DFT results

MoPbSr₂O₆ [Fm3̄m], P = 4.5 GPa by GGA-PBE => lattice constant a 8.528 Å, density 6.151 g/cm³, mean distance to the nearest neighbour 2.176 Å, mean distance from the Pb site to its 6 nearest neighbours 2.355 Å
WO₃ [P4/nmm], -4.5% (110) biaxial strain, out-of-plane dimension fixed by DFT-LDA => calculated band gap 0.56 eV [measured: unstrained WO3 (P21/c): band gap = 2.8 eV (approximate)]
AlGa₄As₅ [R3m] by GGA-PBE => volume 23.7 Å³ per atom
Sc₂CdTe₄ [I4̄], ε = -4.5% along [001], all other strain components zero by r²SCAN => calculated band gap 1.77 eV
Al₈P₇As [Cm] by MACE-MPA-0+D3(BJ) (machine-learned potential) => lowest optical phonon at the zone centre (negative if imaginary) 94.52 cm⁻¹
BaBPF₁₀ [P6̄2m] by GGA-PBE => calculated smallest direct gap 7.279 eV
PtLa₂Si₆ [Amm2] by PET-OMat-S (machine-learned potential) => volume 20.6 Å³ per atom
W₃CsCl₉ [P3̄], -1.6% equibiaxial strain in (0001) by r²SCAN => strain normal to the (0001) plane 4.522 %
In₂GeSiO₇ [Cm], +4.5% [100]/[010] shear strain by SevenNet-l3i5 (machine-learned potential) => energy relative to the unstrained cell 3.670 meV/atom, shear stress 2.020 GPa
InBi [Pmmn] by PBE+SOC => density of states within about 0.4 eV of the Fermi level 0.489 states/eV per atom
ZnCdTe₂ [P4̄m2], -3% equibiaxial strain in (001) by GGA-PBE => strain normal to the (001) plane 3.437 %
LuRbAsI [R3m], P = 1 GPa by GGA-PBEsol => change in volume -3.166 %
NbTaC₂ [R3̄m], +3.6% equibiaxial strain in (0001) by PBEsol+SOC => density of states within about 0.2 eV of the Fermi level 0.375 states/eV per atom, mean Fermi velocity 6.956 10⁵ m/s
Sn₂K₂Se₅ [C2/c] by mBJ+SOC => hole mass (harmonic mean over directions) 1.207 m_e
Li4Zn2SiGeO8 [Pm] by GGA-PBEsol => density 3.861 g/cm³, mean distance to the nearest neighbour 1.798 Å, lattice constant a 4.988 Å, lattice constant b 6.140 Å, lattice constant c 5.438 Å, β of the conventional cell 90.07 °
rock-salt GeS by WC => energy of formation -0.29 eV per atom [measured: GeS (Pnma): formation enthalpy = -17 kcal/mol (298 K)]
PbNa₂O₂ [C2/c] by MACE-MPA-0 (machine-learned potential) => energy of formation -1.30 eV per atom
NbTiPb₂O₆ [P4/mmm] by GGA-PBE (remark: doubtful) => largest spin moment on one atom 0.174 μB
NbW [Cmmm] by BLYP (remark: without LO-TO splitting) => top optical phonon 209 cm⁻¹
AgP₂ [P2₁/c], -2% equibiaxial strain in (001) by HSE06@PBE => calculated band gap 1.45 eV
YSrNa₃Se₄ [P4̄3m] by GGA-PBE => volume 32.9 Å³ per atom
SnVS₄, 2D form, at the lattice parameters of VSnSe₄ by GGA-PBE => work function 6.09 eV
InAl₂N₃ [Cmc2₁], +3% equibiaxial strain in (001) by MACE-MPA-0 (machine-learned potential) => volume 12.6 Å³ per atom
monoclinic In₂Ge₂O₇, +2.4% [001] uniaxial strain by PBE+D3 => mean electron mass 0.23 electron masses